{"compound": "free-standing Hf0.5Zr0.5O2 slab (parent phase: antipolar orthorhombic Pbca, orientation: (100), cation layers: 6)", "system": "indexed on a 10.0 × 5.2 × 5.1 Å cell, Hf and Zr in alternate planes, 1×2 cell, bare", "method": "r2SCAN+rVV10", "remark": "not checked against measurements", "surface energy γ (mean of both faces) [J/m²]": 2.23, "E_rel (reference: bulk monoclinic P21/c) [meV per cation]": 638.0, "energy of the parent bulk crystal relative to the bulk monoclinic (P21/c) phase [meV per cation]": 21.6, "magnitude of the vacuum-level offset between the two faces [eV]": 0.00}
{"compound": "AlN", "space_group": "P63mc", "system": "ordered alloy with C on 1 of 8 Al sites, wurtzite structure, neutral Al7CN8 cell of symmetry P3m1", "method": "RPBE", "average lattice parameter a referred to the host unit cell [Å]": 3.103, "mean c lattice constant per host cell [Å]": 4.832}
{"compound": "amorphous Si3N4, surface groups: 4.3 NH2/nm² + 4.3 NH/nm²", "system": "RuO4 adsorbed on a full inhibitor layer of butylamine (bound by BuNH2 → C4H11N*; 1.7 per nm²), 1.16 nm² cell, gas at 10 Pa", "method": "transition-state theory on optB88-vdW//r2SCAN+rVV10", "remark": "not checked against measurements; one patch of a glass that a learned potential made; the adsorbed precursor is ionized, so this holds only at about one per cell; the slab has a lower form; with estimated vibrations", "log10 θeq of the intact molecule at 250 °C, neglecting reactions": -0.1}
{"compound": "α-cristobalite SiO2(101) with 4.9 single silanols per nm²", "system": "reaction O-HfCl3* + OH → O-HfCl2(OH)* + Cl (ligand's substitution by a radical; following O-H* + HfCl4 → O-HfCl3* + HCl; the grafted Hf is bonded to one O and one OH of the surface), 1.63 nm² cell", "method": "rev-vdW-DF2//r2SCAN+rVV10", "remark": "not checked against measurements; a lower path may exist; the saddle may be that of another motion", "transition state energy with respect to the isolated reactants [eV]": -0.98, "reverse activation barrier measured from the adsorbed final state [eV]": 0.01}
{"compound": "bare buckled-dimer Ge(100)-p(2×2) vs a-SiO2 (4.1 OH/nm²)", "system": "initial uptake of GeCl4 with no inhibitor, precursor at 10 Pa", "method": "transition-state theory on HSE06-D3(BJ)//r2SCAN+rVV10 (no better than guessing on published processes)", "remark": "r2SCAN+rVV10 missed its lab check on sticking probabilities; first steps on ideal surfaces, not a film's selectivity; one patch of a glass that a learned potential made; the reference surface relaxed to a lower form; the slab has a lower form; this approach missed its lab check on selectivity; uptake on SiO2 may be too high", "log10 R_uptake(bare Ge) − log10 R_uptake(SiO2) at 400 °C": 6.2, "log10 R_uptake(bare Ge) − log10 R_uptake(SiO2) at 500 °C": 5.5, "log10 R_uptake(bare Ge) − log10 R_uptake(SiO2) at 600 °C": 4.9}
{"compound": "monoclinic ZrO2", "space_group": "P21/c", "system": "N on O's site, charge +2, spin 1/2, on the O site with 3 Zr at a mean 2.09 Å, about C1 symmetry, nucleus: O with 3 Zr at 2.06 to 2.13 Å, 2.72 Å from the atom with the most spin", "method": "r2SCAN on HSE06 geometries", "¹⁷O quadrupole coupling constant [MHz]": -0.77, "N↑ − N↓ in the atom's Voronoi cell [electrons]": 0.029}
{"compound": "ionizing collision of an electron with a free CuBr2 molecule producing CuBr + Br⁺ + 2e", "method": "B2GP-PLYP-D3(BJ)//ωB97X-D3(BJ)", "remark": "not checked against measurements; the double hybrid and the other functionals disagree", "thermodynamic threshold energy at 0 K [eV]": 12.97}
{"compound": "gas-phase dissociative electron attachment e⁻ + SnHMe3 → SnHMe2⁻ + CH3", "method": "ωB97M-V//ωB97X-D3(BJ)", "remark": "not checked against measurements", "thermodynamic threshold energy at 0 K [eV]": 1.36}